Computed values

[r²SCAN] monoclinic Ho3Sc2S7 (space group Cm, No. 8): shear modulus = 48 GPa, Young's modulus = 121 GPa